Q: What does ωB97X-D3(BJ) give for the addition channel of the gas-phase CrO₂Cl₂ + CH₃OH reaction leading to Cr(OHCH₂O)(OH)Cl₂?
A: The partial charge on the product's chromium atom (Hirshfeld scheme) is 0.61 e and the partial charge on the product's carbon atom (Hirshfeld scheme) is 0.09 e.

Task: estimate the PBEsol result for the band of the twist of SiH2 bonded to N and O (mixed with the C-C stretch of CH3 bonded to C; one mode per cell) at the reacting site before the step O-H* + O-SiH2(NHtBu)* → (O)2SiH2* + tBuNH2 (earlier: SiH2(NHtBu)2 binds at O-H and loses NHtBu as tBuNH2) on amorphous InGaZnO₄ slab bearing 6.9 OH per square nanometer of surface (1.2 nm² per periodic cell) (remark: not checked against measurements; one small patch, and a learned potential made the glass).
Answer: integrated IR absorption intensity per cell, polarised along the surface normal 0.0 km/mol

Task: estimate the PBEsol result for diffusion of the interstitial C in bulk fluorite CoSi2 (remark: not checked against measurements; the defect's lowest form includes an antisite, and might come apart; some host atoms leave their sites in the lowest form).
Answer: migration activation energy 1.54 eV

Q: What does LC-ωPBE-D3(BJ)/SMD//B3LYP-D4 give for the Si–N bond-breaking reaction between H₃PO₄ and Si(NH₂)₂-NH in the Si3N4 model ring Si(NH₂)₂NH(SiH₂NH)₃ under aqueous conditions (3 additional explicit H₂O, etchant at 1 mol L⁻¹, associative reaction path) (remark: this method missed its lab check; the change with temperature is unreliable; ωB97M-V's Si-N barriers are far below those from measured etch rates)?
A: The decadic logarithm of the Eyring–Polanyi rate per bond in s⁻¹ at 80 °C with etchant at 1 mol dm⁻³ is 8.1 and the decadic logarithm of the Eyring–Polanyi rate per bond in s⁻¹ at 160 °C with etchant at 1 mol dm⁻³ is 7.9.